DFT results

lutetium niobate (LuNbO4) (space group P2_1)
functional: SCAN
remark: doubtful
hole mass (harmonic mean over directions): 2.326 m_e

ordered Ga0.75Al0.25As (space group Cm), +0.5% biaxial strain in the (001) plane
functional: DFT (PBEsol)
lowest optical phonon at the zone centre (negative if imaginary): 60.63 cm⁻¹

hafnium disulfide (HfS2) (space group P-3m1), on the lattice of HfSe2
functional: HSEsol
calculated smallest direct gap: 2.785 eV

Sn3Si2C3 (space group Pm)
functional: DFT (PBEsol)
mean distance from the Sn site to its first shell of neighbours: 2.227 Å